r2SCAN gives a Hg_{Ga} center in Cr2GaC MAX phase (1 out of 8) (remark: doubtful: the cells may be in different spin or electronic states, so their differences needn't come from the stated change) a substitution energy of -0.17 eV.

PBEsol predicts that an Y_{In} center in inverse perovskite Ti3InN (1 out of 8) has a substitution energy of 1.95 eV.